Calculated properties

Formula  Symmetry  Case  Functional  Remark  Result
tetragonal Ag2HgSiSe4  I-4  -  hybrid DFT (HSE06)  -  computed energy band gap 1.3 eV
tetragonal MgBeSe2  I-42d  -  derived from AMSET without the carriers' screening of phonons (r2SCAN's bands fitted to HSE06's, with spin-orbit coupling), and from the phonons' Boltzmann equation (r2SCAN+rVV10)  -  ZT_max (n-type, T = 600 K, κph scaled from 300 K) 0.030
monoclinic Ba2SnTe3  C2/c  -  hybrid DFT (HSE06)  -  computed minimum direct energy gap 2.27 eV
cubic Fe3Ir  Fm-3m  -  DFT (r2SCAN)  -  max. atomic moment 3.08 μ_B; saturation magnetization 2.19 T; absolute DOS spin polarization at EF 19 %; energy by which FM order is favored over the best competing order 178 meV per magnetic atom
Y3MoO7  C2221  -  r2SCAN+U  -  computed minimum direct energy gap 1.12 eV
tetragonal Rb2HgGeTe4  I-42m  -  DFT (r2SCAN)  -  r2SCAN electron-phonon coupling constant λ at a doping of 0.05 holes per atom 0.375; Allen–Dynes log-average phonon frequency (0.05 holes/atom, r2SCAN) 6.6 meV; anisotropic Tc at a doping of 0.05 holes per atom (r2SCAN) 0.2 K; superconducting critical temperature Tc at a hole concentration of 0.05 per atom in r2SCAN 0.2 K
orthorhombic silicon monotelluride (SiTe)  Pnma  -  r2SCAN+rVV10  -  magnetic moment per atom 0.0 μB/atom
tetragonal Li2PbSiS4  I-42m  -  an optimally tuned hybrid (PBE-based, with a spin-orbit correction)  -  computed band gap indirectness (E_dir − Eg) from the optimally tuned hybrid 0.07 eV
trigonal LaMg2P2  P-3m1  -  r2SCAN, at 300 K with vibrations  -  r2SCAN volume at 300 K including vibrational effects 22.61 Å3/atom
trigonal Mn2In2Ge  P-3m1  -  DFT (r2SCAN)  -  mass per unit volume 7.05 g/cm3; signed distance to the hull of all other phases (positive above) 74 meV/atom; E_coh 3.07 eV per atom; density of states at the Fermi level 0.52 per eV per atom
orthorhombic Dy5Ru2Te2  Cmcm  -  hybrid DFT (HSE06)  4f levels left out  computed energy band gap 0.0 eV
GaAlSb2  P-4m2  -  DFT (r2SCAN)  -  phononic thermal conductivity κph parallel to the crystallographic a axis at 300 K from the BTE at the r2SCAN level 45.14 W/(m·K); BTE-calculated b-direction phonon thermal conductivity κph at 300 K in r2SCAN 45.14 W/(m·K); lattice thermal conductivity κL in the c direction at 300 K from the phonon BTE with the r2SCAN functional 40.40 W/(m·K); cutoff MFP giving half of the total lattice thermal conductivity at 300 K by the BTE with the r2SCAN meta-GGA 1153.4 nm; isotope-pure κph at T = 300 K, averaged over directions (BTE, r2SCAN) 44.49 W/(m·K); relative weight of four-phonon processes in the scattering of heat-conducting phonons at 300 K (r2SCAN Boltzmann transport) 18.7 %
orthorhombic Ac5Sb4Te  Immm  -  r2SCAN+rVV10  -  E_form -1.6 eV per atom
tetragonal Ta4FeGa  P4/mcc  -  r2SCAN, from the optical spectrum  -  intraband plasma energy ħω_p 1.65 eV
tetragonal SrCu9Ge4  I4/mcm  -  DFT (r2SCAN)  -  bandwidth of hyperbolic dispersion 0.00 eV; C*ab 9; lightness L* 84; a* value -3; b* 8; minimum plasma frequency over polarization directions 3.20 eV
C11b Ti2Pd  -  -  r2SCAN+rVV10  -  current spin polarisation (positive for majority spin) 0.00 %; rms Fermi velocity 4.77 10⁵ m/s; smallest unscreened plasma frequency for any polarisation direction 4.00 eV; resistivity–mean free path product 11.1 10⁻¹⁶ Ω m²; (ρλ)_min (best transport axis) 10.0 10⁻¹⁶ Ω m²; resistivity–mean free path product along the least favorable axis 14.3 10⁻¹⁶ Ω m²
tetragonal TaV4Sb4  I4/m  -  r2SCAN+rVV10  -  C*ab 2; lightness L* 76; a* value 0.00; b* 2; minimum plasma frequency over polarization directions 0.92 eV; principal plasma energy ratio ħω_p,mid/ħω_p,max 0.59
orthorhombic Y5Al2O2  Imma  -  r2SCAN with the coupling to phonons  -  Sommerfeld coefficient γ (r2SCAN, SOC-corrected where applicable) 14.87 mJ/(mol K²)
Li2HfO3  Cmmm  -  G0W0@r2SCAN, with spin-orbit coupling where it matters, at 300 K  -  valence-band density of states mass from G₀W₀ 3.46 m₀
monoclinic In10SnS14  Pm  -  DFT (r2SCAN)  -  computed energy band gap 1.3 eV
orthorhombic VNi2P3  Pnma  -  DFT (r2SCAN)  -  E_form -0.5 eV per atom
L21 MgNi2Sb  -  -  r2SCAN+rVV10  -  B0 133 GPa
monoclinic YTa3O9  P2_1/m  -  hybrid DFT (HSE06)  -  volume 12 Å3/atom
orthorhombic LiMnFeO4  Imma  -  DFT (r2SCAN)  without scattering by spins  phononic thermal conductivity κph parallel to the crystallographic a axis at 300 K from the BTE at the r2SCAN level 17.07 W/(m·K); BTE-calculated b-direction phonon thermal conductivity κph at 300 K in r2SCAN 13.29 W/(m·K); lattice thermal conductivity κL in the c direction at 300 K from the phonon BTE with the r2SCAN functional 14.06 W/(m·K); isotope-pure κph at T = 300 K, averaged over directions (BTE, r2SCAN) 14.89 W/(m·K); largest principal value of the r2SCAN BTE lattice thermal conductivity tensor at 300 K 17.07 W/(m·K)
PmHg2Te  Cmcm  -  r2SCAN+rVV10  -  B0 60 GPa
CaSnTeO6  P312  (0001) surface  DFT (r2SCAN)  may be polar  surface energy 2.1 J/m^2
cubic perovskite BaFeO3  -  -  r2SCAN, with independent particles  -  extinction coefficient k of the film at 365 nm 1.44; film refractive index at 365 nm 0.86
NiTiF6  R-3  (02-21) surface  r2SCAN+U  -  surface energy 0.6 J/m^2
tetragonal La5SbTe3I  I4mm  -  r2SCAN+rVV10  -  shear modulus 22 GPa; Young's modulus 58 GPa
tetragonal BaLa2O2  I4/mmm  spin-paired calculation  DFT (r2SCAN)  -  E_form -2.4 eV per atom
monoclinic ZnTiNb2O8  P2  -  DFT (r2SCAN)  -  r2SCAN electronic dielectric constant 5.79
Y3Si6N11  P4bm  -  AMSET (on r2SCAN's bands)  -  electron mobility (μe) in the PD 5.0 cm² V⁻¹ s⁻¹; μp in the photodiode 10.0 cm² V⁻¹ s⁻¹